Computed values

ZB Al0.67Sc0.33N containing 16.7% yttrium (cation basis), σ = 0, single SQS configuration, Al24Sc16Y8N48 by r2SCAN meta-GGA (remark: the same calculation in HSE06 missed its lab check) -> calculated band gap (counting any defect levels) 2.79 eV
yttrium-doped Hf0.5Zr0.5O2 in the polar Pca2_1 phase, Y on 12.5% of cation sites with compensating V_O on 3.12% of O sites, biaxially strained (-2%) (111) film, one Hf14Zr14Y4O62 special quasi-random supercell, monodomain state, direction 1 the long axis and direction 3 the polar axis, with P measured from fluorite by r2SCAN+rVV10 (remark: not checked against measurements) -> C44 77 GPa, C55 74 GPa, C66 103 GPa
indium gallium zinc oxide (No. 10), Se atom occupying an O lattice site, Ga and Zn ordered in rows, charge +1, spin 1/2, on the O site with 2 Ga and 2 Zn at a mean 2.03 Å, about Cs symmetry, nucleus: Zn with 4 O at 1.90 to 2.03 Å and 1 Se at 2.51 Å, 2.51 Å from the atom with the most spin by PBEsol on HSE06 geometries (remark: this charge is never the stable one) -> eQV_zz/h (⁶⁷Zn) -9.19 MHz, atomic spin population (Voronoi partitioning) 0.058 electrons
the reaction CH3OH* → CH2OH* + H* on Rh(111) precovered with 7.0 Cl per nm², 1.01 nm² cell by harmonic transition-state theory on RPBE//rev-vdW-DF2 -> log₁₀(k_−1/s⁻¹), reverse step, per site with θ = 1 for each reacting adsorbate, T = 300 °C 9.5, log10(reaction probability per collision from the gas) at 300 °C, site blocking by the layer ignored -17.9
reaction Ru(dmbd)(CO)3(g) + 3 N2H4(g) → Ru(s) + 6 HCN(g) + 3 CO(g) + 8 H2(g), dmbd: 2,3-dimethylbutadiene by CCSD(T) with measured sublimation enthalpies -> heat of reaction at 298 K (ΔH) 6.53 eV
amorphous HfO2 film surface with an areal OH density of 6.7/nm², reaction O-H* + Hf(MeCp)2Me2 → O-Hf(MeCp)Me2* + MeCpH (Hf(MeCp)2Me2 = dimethylbis(methylcyclopentadienyl)hafnium) at a full inhibitor layer of butanethiol (bound by BuSH + OH* → C4H9S* + H2O; 3.3 per nm²), 1.19 nm² supercell by optB88-vdW//r2SCAN+rVV10 (remark: not checked against measurements; a surface atom is drawn up, over an unknown barrier; one patch of a glass that a learned potential made) -> ΔEr for forming the adsorbed products from the non-interacting reactants 1.32 eV
gaseous RuF2Cl⁻, quintet, anion of: chlorodifluororuthenium by ωB97X-D3(BJ) -> Hirshfeld partial charge on ruthenium 0.36 e, Hirshfeld partial charge on each fluorine atom -0.45 e, Hirshfeld partial charge on chlorine -0.47 e, spin population (Hirshfeld) of the ruthenium atom 3.40, Hirshfeld spin on each F 0.20, spin population (Hirshfeld) of the chlorine atom 0.20
amorphous InZnO_x (In/Zn = 5/1), In atom (bonded to 5 O; 2.80 Å from the defect) at an O vacancy holding one H (charge +1; as H on metal; the missing O was bonded to 4 In; nearest metals In at 2.0 Å, In at 2.2 Å, In at 2.8 Å, In at 3.0 Å and In at 3.6 Å) by LAK on r2SCAN geometries (remark: such values missed their lab check, which had only other elements; a learned potential made the glass) -> ¹¹⁵In NMR quadrupolar coupling parameter C_Q -432 MHz